Calculated properties

* a-InGaZnO4 (cooling rate 3 K/ps), In atom (bonded to 5 O; 3.18 Å from the defect) at an O vacancy holding one H (charge -1; as H on metal; the missing O was bonded to 2 In and 1 Ga; nearest metals Ga at 1.7 Å, In at 1.8 Å, In at 2.2 Å, Ga at 3.3 Å and Zn at 3.5 Å): HSE06 on r2SCAN geometries (remark: such values missed their lab check, which had only other elements; a learned potential made the glass; it may ionize in a larger cell; metals trap two of the electrons, and in HSE06 such forms are almost never as stable as charge +1) ¹¹⁵In NQCC (C_Q) -293 MHz